[harmonic transition-state theory on optB88-vdW//rev-vdW-DF2] Ir–hfac bond cleavage on Ir(211) (Ir(hfac)(CO)2* → Ir(CO)2* + hfac*), hfac: hexafluoroacetylacetonate (remark: the same calculation in rev-vdW-DF2 missed its lab check on barriers): log10 of the forward rate constant in s⁻¹ at 200 °C = 10.3, log10 of the forward rate constant in s⁻¹ at 300 °C = 10.8, log10 of the forward rate constant in s⁻¹ at 400 °C = 11.1, log10(k_rev/s⁻¹) at 300 °C, per site at unit coverages = 4.3, log10 γ at 300 °C, γ = reaction probability per gas-surface collision = 0.0